Relaxed structures from a DFT study of Ca on Al's site next to interstitial H in Al2O3 (R-3c)

They can include metastable forms, forms that only their symmetry keeps from distorting, and reference structures, such as a clean host or a free molecule. Many lattices were held, and may come from another functional. Learned potentials proposed many of the starting structures, and made any amorphous part.

A supercell with the defect (75 Al, 1 Ca, 1 H and 114 O atoms, charge -1, net moment 1 μB), relaxed in HSE06:
191
Lattice="4.7596 10.9917 -4.3321 7.1393 -9.6178 -4.3321 -11.8989 -1.374 -4.3321" pbc="T T T"
Al -0.032 -0.02 -11.074
Al 0.003 -2.744 -10.591
Al -2.389 1.375 -10.59
Al 2.324 1.385 -10.594
O -3.118 -5.376 -9.75
O -0.936 -4.096 -9.751
O 1.659 -2.832 -9.759
O -3.308 -0.002 -9.754
O 4.036 1.273 -9.786
O -3.113 2.862 -9.752
O -3.116 -2.855 -9.743
O -0.735 -1.261 -9.749
O 4.035 -1.269 -9.747
O 1.446 0.004 -9.746
O 6.232 -0.034 -9.692
O -0.746 1.26 -9.737
O 1.615 2.864 -9.695
O -0.935 4.122 -9.742
O -3.113 5.383 -9.738
Al -4.765 -5.495 -8.9
Al -0.005 -5.463 -8.913
Al -2.387 -1.369 -8.904
Al 2.38 -1.359 -8.906
Al 7.149 -1.394 -8.887
Al -4.764 2.743 -8.906
Al -0.02 2.749 -8.889
Al 4.758 2.749 -8.914
Al -2.382 6.865 -8.899
Al -4.768 -8.253 -8.417
Al -2.387 -4.117 -8.424
Al 2.369 -4.099 -8.42
Al -4.771 0.004 -8.42
Al -0.003 0.011 -8.427
Al 4.777 -0.003 -8.422
Al 9.512 -0.008 -8.424
Al -2.387 4.118 -8.42
Al 2.368 4.11 -8.421
Al -4.761 8.247 -8.425
Ca 0.005 -8.252 -8.184
O -3.929 -9.678 -7.601
O -6.425 -8.358 -7.581
O -4.08 -6.74 -7.572
O -6.234 -5.489 -7.574
O -1.472 -5.488 -7.583
O 3.342 -5.441 -7.556
O -4.039 -4.23 -7.581
O 5.506 -4.224 -7.574
O 0.716 -4.117 -7.599
O -6.413 -2.643 -7.584
O -1.661 -2.624 -7.58
O 3.112 -2.619 -7.581
O 7.868 -2.637 -7.577
O -3.842 -1.369 -7.582
O 5.682 -1.381 -7.567
O 10.44 -1.37 -7.582
O 0.928 -1.342 -7.578
O -6.428 -0.127 -7.611
O -1.649 -0.114 -7.585
O 3.118 -0.101 -7.593
O 7.87 -0.119 -7.57
O -3.999 1.49 -7.622
O 0.723 1.486 -7.572
O 5.489 1.489 -7.589
O 10.221 1.477 -7.578
O -6.207 2.74 -7.599
O -1.453 2.747 -7.584
O 3.304 2.746 -7.587
O 8.048 2.75 -7.591
O -4.031 4.011 -7.582
O 0.723 4.012 -7.566
O 5.484 4.009 -7.586
O -6.416 5.609 -7.588
O -1.653 5.587 -7.571
O 3.111 5.596 -7.589
O -3.84 6.867 -7.582
O 0.93 6.856 -7.579
O -6.416 8.123 -7.582
O -1.645 8.078 -7.571
O -4.028 9.732 -7.588
O -1.963 -8.369 -7.536
O 0.826 -6.47 -7.497
Al -7.143 -6.87 -6.733
Al -2.434 -6.845 -6.725
Al 2.418 -6.833 -6.718
Al -4.765 -2.749 -6.737
Al -0.004 -2.703 -6.742
Al 4.76 -2.745 -6.734
Al 9.521 -2.744 -6.739
Al -7.147 1.365 -6.689
Al -2.373 1.369 -6.747
Al 2.379 1.376 -6.74
Al 7.138 1.371 -6.739
Al -4.764 5.498 -6.742
Al 0.001 5.49 -6.732
Al 4.76 5.496 -6.737
Al -2.373 9.56 -6.725
Al 2.404 -9.676 -6.255
Al -4.782 -5.493 -6.256
Al 4.773 -5.479 -6.252
Al -7.154 -1.378 -6.272
Al -2.382 -1.381 -6.26
Al 2.386 -1.368 -6.258
Al -4.756 2.732 -6.272
Al 0.002 2.747 -6.25
Al 4.758 2.747 -6.262
Al -9.513 2.759 -6.267
Al -2.375 6.849 -6.255
Al 2.383 6.86 -6.255
Al 0.021 -5.441 -6.238
Al 7.136 -1.374 -6.25
Al 7.139 6.868 -6.249
O -5.603 1.266 -5.557
O 1.64 -8.133 -5.452
O -7.96 0.057 -5.52
O -7.867 2.734 -5.512
O 4.038 -9.746 -5.406
O 6.392 -8.132 -5.427
O -0.925 -6.873 -5.44
O 3.84 -6.861 -5.412
O -3.122 -5.606 -5.413
O 1.669 -5.576 -5.354
O 6.403 -5.604 -5.41
O -5.491 -4.024 -5.408
O -0.729 -3.994 -5.407
O 4.038 -3.998 -5.405
O -8.066 -2.76 -5.418
O -3.296 -2.766 -5.427
O 1.463 -2.731 -5.403
O 6.218 -2.747 -5.408
O -10.264 -1.501 -5.419
O -5.483 -1.525 -5.431
O -0.727 -1.481 -5.417
O 4.035 -1.484 -5.422
O -3.085 0.104 -5.418
O 1.654 0.116 -5.422
O 6.408 0.111 -5.421
O -10.47 1.38 -5.43
O -0.909 1.368 -5.414
O 3.834 1.374 -5.429
O -3.058 2.64 -5.446
O 1.653 2.637 -5.419
O 6.409 2.634 -5.427
O -0.724 4.232 -5.407
O 4.032 4.234 -5.425
O -5.5 4.288 -5.449
O -3.299 5.498 -5.409
O 1.458 5.491 -5.418
O 6.216 5.493 -5.418
O -0.724 6.747 -5.409
O 4.034 6.754 -5.42
O 1.662 8.339 -5.402
O 6.409 8.352 -5.413
O 3.841 9.612 -5.416
Al 4.751 -8.248 -4.573
Al -2.378 -4.126 -4.569
Al 2.39 -4.103 -4.553
Al -9.547 0 -4.593
Al -4.739 -0.049 -4.59
Al 0.011 0 -4.572
Al 4.756 0.003 -4.577
Al -2.372 4.128 -4.567
Al 2.384 4.12 -4.573
Al 4.76 8.236 -4.572
H -4.816 2.67 -4.368
Al 2.374 -6.853 -4.086
Al -4.751 -2.761 -4.085
Al 0.008 -2.75 -4.091
Al 4.759 -2.743 -4.089
Al -2.368 1.365 -4.095
Al 2.388 1.377 -4.089
Al 0.008 5.492 -4.089
Al 4.759 5.486 -4.085
O -3.93 -1.326 -3.269
O 0.727 -1.265 -3.251
O 3.289 -0.031 -3.288
O 0.734 1.262 -3.25
O 3.105 2.871 -3.269
O 0.919 4.124 -3.251
O 3.09 5.406 -3.283
O 3.114 -5.38 -3.232
O 0.925 -4.116 -3.237
O -1.631 -2.88 -3.244
O 3.109 -2.86 -3.245
O -6.039 -0.27 -3.203
O -1.44 -0.004 -3.248
O -4.004 1.226 -3.225
O -1.65 2.861 -3.25
Al -2.344 -1.395 -2.408
Al 2.375 -1.375 -2.408
Al 0.002 2.749 -2.405
Al -0.003 0.003 -1.927
